Task: estimate the r2SCAN result for a neutral Ir vacancy in Ru5Ir (R32) (24-atom cell).
Answer: density of states within about 0.4 eV of the Fermi level 0.895 states/eV per atom